DFT results

formula, space group, functional, remark, energy of mixing from Y2BiSbO7 and Y2BiNbO7 in the Imma structure [meV/atom]
NbBi₂Y₄SbO₁₄, C2/m, PW91, doubtful: the cell and its end members may not have kept one structure, 2.286